DFT results

formula & case & method & remark & result \\
\hline
the gas-phase reaction Mg(NHtBu)2 → Mg(NH2)(NHtBu) + Me2C=CH2 & - & ωB97M-V//PBE0-D3(BJ) & not checked against measurements & reaction enthalpy ΔH$_r$ at T = 298 K 61.4 kJ/mol; G(products) − G(reactants) at 298 K and 1 bar 4 kJ/mol; G(products) − G(reactants) at 500 K and 1 bar -37 kJ/mol; G(products) − G(reactants) at 700 K and 1 bar -79 kJ/mol \\
gas-phase reaction Rh(EtCp)(C2H4)2 + H2 → RhH(C2H4)2 + EtCpH & - & PBE0-D3(BJ) & not checked against measurements & reaction enthalpy ΔH$_r$ at T = 298 K 164.8 kJ/mol; reaction entropy at a temperature of 298 K and a pressure of 1 bar 83 J/(mol K) \\
gas-phase ligand-exchange reaction WOCl$_4$ + Si$_2$H$_6$ → WH(O)Cl$_3$ + SiH$_3$SiH$_2$Cl & - & PBE0-D3(BJ)//ωB97X-D3(BJ) & not checked against measurements & enthalpy change of the reaction at 298 K -7.3 kJ/mol \\
the gas-phase reaction NbI3 → NbI2 + I & - & PBE0-D3(BJ) & not checked against measurements & reaction enthalpy Δ$_r$H at T = 298 K 284.0 kJ/mol; entropy change on reaction at a temperature of 298 K and a pressure of 1 bar 120 J/(mol K) \\
gas-phase reaction Mg(iPr)2 → MgH(iPr) + propene & - & r2SCAN-D4//PBE0-D3(BJ) & not checked against measurements & reaction enthalpy ΔH$_r$ at T = 298 K 74.1 kJ/mol \\
the gas-phase protolysis MoCl5 + CH3OH → Mo(CH3O)Cl4 + HCl & - & PBE0-D3(BJ)//ωB97X-D3(BJ) & the same calculation in ωB97M-V missed its lab check on transition metals' reaction enthalpies & enthalpy change of the reaction at 298 K -37.3 kJ/mol \\
the gas-phase silylation SiH(CH3)3 + SiH4 → CH3Si(CH3)2SiH3 + H2 & - & CCSD(T)//ωB97X-D3(BJ) & not checked against measurements & enthalpy change of the reaction at 298 K 17.7 kJ/mol \\
gas-phase reaction Lu(NEt2)3 → Lu(NHEt)(NEt2)2 + C2H4 & - & PBE0-D3(BJ) & not checked against measurements & reaction enthalpy ΔH$_r$ at T = 298 K 97.7 kJ/mol; reaction entropy at a temperature of 298 K and a pressure of 1 bar 180 J/(mol K) \\
gas-phase reaction MoH2Cp2 + Si(OH)(NH2)3 → MoH(OSi(NH2)3)Cp2 + H2 & second reactant: a molecular model of a silanol on nitride; surface modeled: silicon nitride & ωB97M-V//ωB97X-D3(BJ) & not checked against measurements & enthalpy change of the reaction at 298 K 20.7 kJ/mol; ΔG of reaction at 100 °C and 1 bar 46.4 kJ/mol; ΔG of reaction at 200 °C and 1 bar 53.9 kJ/mol; ΔG of reaction at 300 °C and 1 bar 61.3 kJ/mol; ΔG of reaction at 400 °C and 1 bar 68.6 kJ/mol \\
the gas-phase protolysis RhCl(CO)2 + (CH3)2NNH2 → Rh(CH3N(CH3)NH)(CO)2 + HCl & - & PW6B95-D3(BJ)//ωB97X-D3(BJ) & the same calculation in ωB97M-V missed its lab check on transition metals' reaction enthalpies & enthalpy change of the reaction at 298 K -13.7 kJ/mol \\
gas-phase reaction SiH2(CH3)2 → SiH2CH3 + CH3 & - & PBE0-D3(BJ) & not checked against measurements & reaction enthalpy Δ$_r$H at T = 298 K 364.2 kJ/mol; entropy change on reaction at a temperature of 298 K and a pressure of 1 bar 166 J/(mol K) \\
gas-phase protolysis IrCp(CO)2 + HCOOH → Ir(HCOO)(CO)2 + CpH & - & r2SCAN-D4//ωB97X-D3(BJ) & the same calculation in ωB97M-V missed its lab check on transition metals' reaction enthalpies & enthalpy change of the reaction at 298 K 52.7 kJ/mol \\
gas-phase ligand-exchange reaction MoO$_2$F$_2$ + SiH$_2$Cl$_2$ → MoO$_2$ClF + SiH$_2$ClF & - & r2SCAN-D4//ωB97X-D3(BJ) & not checked against measurements & enthalpy change of the reaction at 298 K -43.0 kJ/mol \\
gas-phase addition of NH$_3$ to OsO$_4$ to form OsO$_3$(NH$_2$)(OH) & - & r2SCAN-D4//ωB97X-D3(BJ) & not checked against measurements & enthalpy change of the reaction at 298 K 68.9 kJ/mol \\
the gas-phase ligand exchange TiCpCl3 + Si2H6 → TiHCpCl2 + SiH3SiH2Cl & - & PBE0-D3(BJ)//ωB97X-D3(BJ) & not checked against measurements & enthalpy change of the reaction at 298 K 67.9 kJ/mol \\
the gas-phase reaction Nb(NtBu)(NEt2)3 + SiH4 → Nb(NtBu)H(NEt2)2 + SiH3(NEt2) & - & PBE0-D3(BJ) & not checked against measurements & reaction enthalpy ΔH$_r$ at T = 298 K 50.4 kJ/mol; reaction entropy at a temperature of 298 K and a pressure of 1 bar 49 J/(mol K) \\
gas-phase reaction BiMe3 + NH3 → BiMe2(NH2) + CH4 & - & ωB97M(2)//PBE0-D3(BJ) & not checked against measurements & reaction enthalpy ΔH$_r$ at T = 298 K -11.1 kJ/mol \\
the gas-phase reaction SiH3(NEtMe) → SiH3(NHMe) + C2H4 & - & ωB97M(2)//PBE0-D3(BJ) & not checked against measurements & reaction enthalpy ΔH$_r$ at T = 298 K 79.0 kJ/mol \\
gas-phase reaction GaH2(OtBu) → GaH + tBuOH & - & PBE0-D3(BJ) & not checked against measurements & reaction enthalpy ΔH$_r$ at T = 298 K 124.7 kJ/mol; reaction entropy at a temperature of 298 K and a pressure of 1 bar 144 J/(mol K) \\
gas-phase oxidative addition IrCp + SiH4 → IrH(SiH3)Cp & - & r2SCAN-D4//ωB97X-D3(BJ) & the same calculation in ωB97M-V missed its lab check on transition metals' reaction enthalpies; strong spin-orbit coupling is left out & enthalpy change of the reaction at 298 K -303.8 kJ/mol \\
gas-phase silylation Cu(P(CH3)3)Cp + SiH4 → Cu(P(CH3)3)(SiH3) + CpH & - & PW6B95-D3(BJ)//ωB97X-D3(BJ) & not checked against measurements & enthalpy change of the reaction at 298 K 83.6 kJ/mol \\
gas-phase reaction cyclo[C(CH(CH3)2)CH2CH2CH(CH3)CH2CH] → cyclo[C(C(CH2)(CH3))CH2CH2CH(CH3)CH2CH] + H2 & - & r2SCAN-D4//PBE0-D3(BJ) & not checked against measurements & reaction enthalpy Δ$_r$H at T = 298 K 105.2 kJ/mol \\
the gas-phase reaction GeCl3(NEt2) → GeHCl3 + EtN=CHMe & - & ωB97M-V//PBE0-D3(BJ) & not checked against measurements & reaction enthalpy ΔH$_r$ at T = 298 K 96.5 kJ/mol; G(products) − G(reactants) at 298 K and 1 bar 44 kJ/mol; G(products) − G(reactants) at 500 K and 1 bar 5 kJ/mol; G(products) − G(reactants) at 700 K and 1 bar -34 kJ/mol \\
gas-phase reaction Zr(NMe2)3(NEt2) → ZrH(NMe2)3 + EtN=CHMe & - & CCSD(T)//PBE0-D3(BJ) & not checked against measurements & reaction enthalpy ΔH$_r$ at T = 298 K 173.1 kJ/mol \\